Simulation summary

| Formula | Symmetry | Functional | Calculated bandgap [eV] |
|---|---|---|---|
| Ge2NaNi2 | I4/mmm | GGA-PBE | 0.0 |